Computed values

* ordered Sn0.4375Ge0.375Si0.1875 (Pm), neutral germanium-on-silicon antisite defect (site 1 of 3), 32-atom cell: HSE06 computed electronic gap between occupied and empty levels 0.099 eV
* RhMn3Ti4 (Pmmm), copper on the manganese site (site 1 of 2), 1 in 12: PBEsol average DOS within approximately ±0.4 eV of the Fermi level 0.812 states/eV per atom, spin polarization P close to the Fermi level -9.39 %, net spin magnetisation per cell 1.172 μB, highest spin magnetic moment among all atomic sites 0.212 μB
* (1 1 0)-oriented InIr2W surface (P4/mmm), 4.0 Å film: LDA workfunction 4.71 eV
* Fr2Pd3Te4 (Fmmm), (110) surface, 11.9 Å film: MS0 (remark: doubtful: it includes the strain energy of another functional's geometry) surface energy per unit area 0.56 J/m²
* Ni3In (Pm-3m), (311) surface, 6.7 Å film: r2SCAN (remark: doubtful) surface energy per unit area 1.81 J/m²
* Ni2LaO4 (C2/c), zirconium on the lanthanum site, 1 in 4: HSE06 computed largest spacing between adjacent energy levels near the Fermi level 0.478 eV, computed electronic gap between occupied and empty levels 0.478 eV, net spin magnetisation per cell 3 μB, highest spin magnetic moment among all atomic sites 0.520 μB
* SrAu2ZnSn (I-4m2): HISS computed energy band gap 0.00 eV
* ordered W0.25Mo0.75Se2 (Imm2), neutral vacancy on the selenium sublattice (site 2 of 4), 24-atom cell: r2SCAN+rVV10 average displacement of first-nearest-neighbor atoms away from the defect site -0.043 Å, largest host-atom relaxation distance 0.050 Å
* Fe2TmSi2 (I4/mmm): MS-B86bl (remark: doubtful) atomic volume 14.7 Å³ per atom
* ordered CdS0.25Te0.75 (Pmm2), antimony on the tellurium site (site 2 of 2), 1 in 12: PBEsol computed largest spacing between adjacent energy levels near the Fermi level 0.303 eV, computed electronic gap between occupied and empty levels 0.000 eV
* SrAs2Se4 (P1): r2SCAN electron effective mass 0.34 m_0
* (11-20)-oriented Zn2HgSe2Te surface (P3m1), 8.4 Å film: r2SCAN computed minimum direct band gap 1.554 eV
* ordered Hf0.5Ti0.5Br2.5I0.5 (Cm): HSE06+D3(BJ) computed energy band gap 1.05 eV
* (1 0 0)-oriented Sn4PbSeTe4 surface (I4/mmm), 8.8 Å film: PBEsol IP 4.38 eV
* (0 0 1)-oriented CrBr2 surface (P4_2/mnm), 5.6 Å film: vdW-DF2 net magnetization 1.33 Bohr magnetons per atom
* La2O (P4/mmm), neutral hydrogen interstitial, 24-atom cell: r2SCAN+rVV10 average DOS within approximately ±0.4 eV of the Fermi level 0.810 states/eV per atom
* Sn2MnBa3O9 (P-3m1), neutral manganese-on-tin antisite defect, 30-atom cell: DD-r2SCANH computed largest spacing between adjacent energy levels near the Fermi level 1.003 eV, computed electronic gap between occupied and empty levels 1.003 eV, net spin magnetisation per cell 9 μB, highest spin magnetic moment among all atomic sites 3.023 μB
* CuRh5 (P4/mmm): MS-PBEl average DOS within approximately ±0.2 eV of the Fermi level 1.247 states/eV per atom
* Pt3Cu (R-3m), (11-20) surface, 4.1 Å film: r2SCAN average nearest-neighbor distance ⟨d_NN⟩ 2.575 Å, distance between the top and bottom atomic planes of the slab 2.619 Å, separation of the closest pair of atoms 2.459 Å
* SnIn2Br2I2 (C2/m): PET-OMat-S (machine-learned potential) bulk modulus B_0 11 GPa
* Cu5Ag (P4/mmm), neutral copper-on-silver antisite defect, 54-atom cell, Ag-rich: N12 (remark: doubtful: it includes the strain energy of another functional's geometry) E_form -0.27 eV
* Cd4SSeTe2 (I-42m): PBEsol+D3 computed largest spacing between adjacent energy levels near the Fermi level 0.377 eV, computed electronic gap between occupied and empty levels 0.377 eV
* SrSiAs2 (I-42d): r2SCAN-L formation energy from the elements -0.69 eV/atom
* W2Ba3O9 (R-3c), selenium on the tungsten site, 1 in 4: HSE06 computed largest spacing between adjacent energy levels near the Fermi level 4.845 eV, computed electronic gap between occupied and empty levels 4.845 eV